K3ScBr6 in P21/c by r2SCAN+rVV10 => electron effective mass along the b axis 9.6 mₑ, effective electron mass at 24° to the [101] direction 11 mₑ, effective electron mass at 12° to the [10−1] direction 16 mₑ